Simulation summary

Compound  Space group  System  Method  Remark  E_form [eV/atom]  measured
Co3Al4  C2/m  -  DFT (PBE)  doubtful: it includes the strain energy of another functional's geometry  -0.19  -
Co2NiRuSi8  P4/mmm  -  PET-OMat-S (machine-learned potential)  -  -0.39  -
Hf2TaNbWC5  Cm  -  r2SCAN+rVV10  doubtful: it includes the strain energy of another functional's geometry  -0.74  -
In2PSb  R3m  -  PBE+D3(BJ)  doubtful: it includes the strain energy of another functional's geometry  -0.07  -
NaSi2N3  Cmc21  -  optB88-vdW  -  -1.31  -
wurtzite CdTe  P63mc  -  r2SCAN meta-GGA  -  -0.56  CdTe (F-43m): formation enthalpy -92.5 kJ/mol (single crystal, 298 K)
Li2TaNbO6  C2  -  SevenNet-0 (machine-learned potential)  -  -2.57  -
CdCuAl4O8  F-43m  -  MACE-MPA-0 (machine-learned potential)  -  -2.49  -
Fe4B3  C2/c  -  DFT (PBE)  -  -0.32  -
W2MoS6  Cm  -  r2SCAN+D3(BJ)-ATM+SOC  doubtful: it includes the strain energy of another functional's geometry  -1.00  -
CdMgSTe  P3m1  -  PET-MAD-S 1.6 (machine-learned potential)  -  -0.96  -
Ru4CuAg3  R-3m  -  PET-OMAD-S (machine-learned potential)  -  0.52  -
SnSiGeN4  Pm  -  DFT (PBEsol)  -  -0.29  -
MgCd2Zn3O6  Cm  -  DFT (PBEsol)  doubtful: it includes the strain energy of another functional's geometry  -1.51  -
ZrTiS2Se2  Pm  sheet, 1 layer  PBE+D3(BJ)  -  -1.27  -
Ta4Nb3MoC6  Pm  -  r2SCAN meta-GGA  -  -0.63  -
boron subarsenide (B6As)  R-3m  -  DFT (PBEsol)  -  -0.17  -
Li2SeS  P63mc  -  r2SCAN meta-GGA  -  -1.05  -
CdHg2ZnS4  Amm2  -  DFT (PBEsol)  -  -0.42  -
pyrochlore Sn2Ta2O7  -  -  SevenNet-0 (machine-learned potential)  -  -2.25  -
PtNiGeSi  Pmc21  -  MACE-MPA-0 (machine-learned potential)  -  -0.45  -
GaHg  P213  -  DFT (PBEsol)  doubtful: it includes the strain energy of another functional's geometry  0.08  -
CdHg2Te3  Imm2  -  PET-OMat-S+D3(BJ) (machine-learned potential)  -  -0.17  -
Nb2Cd3Sb4  P-43m  -  r2SCAN meta-GGA  -  0.20  -
LaLuO3  P3m1  -  DFT (PBE)  -  -3.48  -
K4ZnP2  R-3m  -  r2SCAN meta-GGA  doubtful: it includes the strain energy of another functional's geometry  -0.53  -
CsKTe3  Cmc21  -  DFT (PBE)  -  -0.72  -
Mg2Zn2S3Se  P3m1  -  WC  -  -1.08  -
Na4SiGeS5O  Cm  -  r2SCAN meta-GGA  doubtful: it includes the strain energy of another functional's geometry  -1.29  -
Cd2PbO4  I4/mmm  -  SevenNet-l3i5 (machine-learned potential)  -  -0.63  -
Cd3Ga2SnO8  Cm  -  DFT-LDA  -  -1.76  -
Rb2AgInCl6 double perovskite  Fm-3m  -  DFT (PBEsol)  -  -1.39  -